DFT results

- NbCo₂Zn (Fm3̄m, no. 225): r²SCAN largest magnetic moment from the spin density integrated over an atomic sphere 1.37 μ_B
- Ti₆IrPd₅ (Immm, no. 71): r²SCAN largest magnetic moment from the spin density integrated over an atomic sphere 0.58 μ_B, energy of the lowest competing magnetic order relative to the lowest altermagnetic order -21 meV per magnetic atom
- Na2FeRhO4 (P2/m): r2SCAN+U largest magnetic moment from the spin density integrated over an atomic sphere 4.00 μ_B
- CaMoO₃ (C2/c, no. 15): r2SCAN+U largest magnetic moment from the spin density integrated over an atomic sphere 1.56 μ_B, energy of the lowest competing magnetic order relative to the lowest altermagnetic order -24 meV per magnetic atom
- MnCoAs₆ (C2/m, no. 12): r²SCAN largest magnetic moment from the spin density integrated over an atomic sphere 2.87 μ_B, mean spin splitting ⟨ΔEs⟩ of the filled bands (topmost 1 eV) 0.073 eV, splitting between spin-up and spin-down bands averaged over the bottom 1 eV of empty states 0.11 eV, maximum current spin polarization 17 %, energy of the lowest competing magnetic order relative to the lowest altermagnetic order 32 meV per magnetic atom
- Bi₂FeGaO₆ (P2₁/c, no. 14): r2SCAN+U largest magnetic moment from the spin density integrated over an atomic sphere 4.00 μ_B, energy of the lowest competing magnetic order relative to the lowest altermagnetic order -0.5 meV per magnetic atom
- ZnMnSnO₄ (P4₁22, no. 91): r2SCAN+U largest magnetic moment from the spin density integrated over an atomic sphere 4.08 μ_B, mean spin splitting ⟨ΔEs⟩ of the filled bands (topmost 1 eV) 0.022 eV, splitting between spin-up and spin-down bands averaged over the bottom 1 eV of empty states 0.002 eV, energy of the lowest competing magnetic order relative to the lowest altermagnetic order 2.4 meV per magnetic atom
- Ca₂Y₅Fe₂ (Cmce, no. 64): r²SCAN largest magnetic moment from the spin density integrated over an atomic sphere 2.41 μ_B, energy of the lowest competing magnetic order relative to the lowest altermagnetic order -84 meV per magnetic atom
- RbEuHgSe₃ (Cmcm, no. 63): r2SCAN+rVV10 largest magnetic moment from the spin density integrated over an atomic sphere 6.45 μ_B, energy of the lowest competing magnetic order relative to the lowest altermagnetic order -9.5 meV per magnetic atom
- FrFe₂F₆ (I4₁/amd, no. 141): r2SCAN+U largest magnetic moment from the spin density integrated over an atomic sphere 3.82 μ_B, mean spin splitting ⟨ΔEs⟩ of the filled bands (topmost 1 eV) 0.070 eV, splitting between spin-up and spin-down bands averaged over the bottom 1 eV of empty states 0.075 eV, maximum current spin polarization 99 %, energy of the lowest competing magnetic order relative to the lowest altermagnetic order 10 meV per magnetic atom
- KBaRhO3 (C2/m): r²SCAN largest magnetic moment from the spin density integrated over an atomic sphere 0.98 μ_B
- RbFe₂Cl₈ (C2/m, no. 12): r2SCAN+U+rVV10 largest magnetic moment from the spin density integrated over an atomic sphere 3.82 μ_B
- Mn₆Ge₂CN (P4̄m2, no. 115): r²SCAN largest magnetic moment from the spin density integrated over an atomic sphere 3.27 μ_B, mean spin splitting ⟨ΔEs⟩ of the filled bands (topmost 1 eV) 0.409 eV, splitting between spin-up and spin-down bands averaged over the bottom 1 eV of empty states 0.17 eV, maximum current spin polarization 25 %, energy of the lowest competing magnetic order relative to the lowest altermagnetic order 30 meV per magnetic atom
- TlPdF₆ (P1̄, no. 2): r²SCAN largest magnetic moment from the spin density integrated over an atomic sphere 0.60 μ_B
- Pd₃RhO₆ (Cmmm, no. 65): r²SCAN largest magnetic moment from the spin density integrated over an atomic sphere 0.46 μ_B
- Y₂FeIr₄Ge₃ (P4̄m2, no. 115): r²SCAN largest magnetic moment from the spin density integrated over an atomic sphere 2.95 μ_B